First-principles data

crystal	theory	remark	result
isolated Ta adatom on Cu(110) under 3% biaxial compressive strain	RPBE	not checked against measurements; the adatom is metastable, as it's lower once it enters or rearranges the surface; the adatom is partly embedded, or the surface buckles under it	hopping barrier along the easiest diffusion direction 0.409 eV; activation energy for adatom hopping in the second easiest direction 2.492 eV; barrier for replacement of a surface-layer atom by the adatom (exchange process) 0.215 eV
isolated Ni adatom on Ru(10-10)	r²SCAN+rVV10	this method missed its lab check on barriers; the slab's magnetism may be an artefact	hopping barrier along the easiest diffusion direction 0.399 eV
isolated Fe adatom on Hf(0001)	DFT (PBEsol)	the same calculation in r2SCAN+rVV10 missed its lab check on barriers; the adatom is metastable, as it's lower once it enters or rearranges the surface; a lower route may have been missed; functionals disagree on its spin	hopping barrier along the easiest diffusion direction 0.348 eV
isolated nickel adatom on the (0001) surface of titanium subjected to 1.5% tensile biaxial strain	RPBE	not checked against measurements; the adatom is metastable, as it's lower once it enters or rearranges the surface	hopping barrier along the easiest diffusion direction 0.149 eV
a single Pd adatom on bare ZrN(100)	r²SCAN+rVV10	this method missed its lab check on barriers; the program warned about an electronic state	hopping barrier along the easiest diffusion direction 0.185 eV
a single Au adatom on Mo(110) under 3% of biaxial compression	DFT (PBEsol)	not checked against measurements	hopping barrier along the easiest diffusion direction 0.234 eV
isolated Cr adatom on Au(111)	r²SCAN+rVV10	this method missed its lab check on barriers	hopping barrier along the easiest diffusion direction 0.065 eV
single W adatom on a 1-ML pseudomorphic Mo overlayer on Ta(110)	DFT (PBEsol)	not checked against measurements; the added element's arrangement is assumed	hopping barrier along the easiest diffusion direction 0.783 eV; barrier for replacement of a surface-layer atom by the adatom (exchange process) 1.055 eV
a single Zn adatom on bare AlN(10-10)	HSE06//r²SCAN+rVV10	the same calculation in r2SCAN+rVV10 missed its lab check on barriers	hopping barrier along the easiest diffusion direction 0.442 eV; activation energy for adatom hopping in the second easiest direction 0.679 eV
a single Sb adatom on bare β-Si3N4(0001)	rev-vdW-DF2	the same calculation in r2SCAN+rVV10 missed its lab check on barriers; the surface is metastable, as it has a lower form	hopping barrier along the easiest diffusion direction 1.402 eV
a single Y adatom on Ir(100)	DFT (PBEsol)	the same calculation in r2SCAN+rVV10 missed its lab check on barriers	hopping barrier along the easiest diffusion direction 0.713 eV
a single In adatom on Re(0001)	RPBE	the same calculation in r2SCAN+rVV10 missed its lab check on barriers	hopping barrier along the easiest diffusion direction 0.071 eV
isolated Nb adatom on Pt(100)	DFT (PBEsol)	the same calculation in r2SCAN+rVV10 missed its lab check on barriers; the adatom is metastable, as it's lower once it enters or rearranges the surface	hopping barrier along the easiest diffusion direction 1.826 eV; barrier for replacement of a surface-layer atom by the adatom (exchange process) 0.360 eV
a single Mn adatom on Ag(111) under 1.5% of biaxial tension	DFT (PBEsol)	not checked against measurements	hopping barrier along the easiest diffusion direction 0.056 eV
a single Mo adatom on Al(111) under 3% of biaxial tension	RPBE	not checked against measurements; functionals disagree on its spin	hopping barrier along the easiest diffusion direction 0.689 eV; barrier for replacement of a surface-layer atom by the adatom (exchange process) 0.106 eV
single bismuth adatom supported on monolayer PtSe2 in the 1T phase	DFT (PBEsol)	the same calculation in r2SCAN+rVV10 missed its lab check on barriers; a closer site of lower spin may have been missed; assumes that the spin changes freely along the path	hopping barrier along the easiest diffusion direction 0.140 eV